First-principles data

We ran optB86b-vdW on Ta3VFe4P4 (Pm) and found that its electronic DOS in a window of about ±0.4 eV centered on the Fermi energy is 0.545 states/eV per atom.